Computed values

Task: estimate the DFT-PBEsol result for hexagonal B1 Na1 Pt3 (P6/mmm).
Answer: logarithmically averaged phonon energy ħω_log 12.5 meV and twice the first moment of the Eliashberg function α²F(ω) 134 meV²

Q: What does DD-r2SCANH with spin-orbit coupling give for hexagonal potassium hexafluorogermanate (P6$_3$mc)?
A: The calculated band gap E$_g$ is 13.2 eV.